Simulation summary

crystal; symmetry; system; method; remark; result; experimental value
orthorhombic ordered In0.25Al0.75Sb; Fmmm; -; DFT (PBEsol); -; bulk modulus 65 GPa; -
rhombohedral BiFeO3; R3c; -; r2SCAN meta-GGA; -; net magnetic moment 0.00 μB per atom; BiFeO3 (perovskite): saturation moment per atom 0.01 μB (in a saturating field, 5 K, weak ferromagnetism of canted antiferromagnet, epitaxial film, SQUID magnetometry)
Sn4S4SeTe3; P3m1; +2% biaxial strain in the (0001) plane; r²SCAN+D3(BJ); -; "density of states within about 0.4 eV of the Fermi level 0.209 states/eV per atom; energy relative to the unstrained cell 6.757 meV/atom; mean in-plane stress, positive in tension 2.026 GPa"; -
Al3P2As; P3m1; at 4 GPa; optB88-vdW; -; theoretical band gap 1.43 eV; -
orthorhombic ordered Zr0.75Ti0.25Se; Fdd2; (100) biaxial strain, ε = -1.6%; PET-OMAD-S (machine-learned potential); -; "energy relative to the unstrained cell 6.873 meV/atom; mean in-plane stress, positive in tension -3.664 GPa"; -
C10H8FNO2S; P-1; -; r2SCAN meta-GGA; doubtful; mean electron effective mass 4.65 electron masses; -
SnC; R3m; -; DFT (PBEsol); without LO-TO splitting; highest zone-center phonon frequency 651 cm⁻¹; -
triclinic C17H15NO4; P1; (001) biaxial strain, ε = +1%; HSE06+D3(BJ); -; theoretical band gap 3.37 eV; -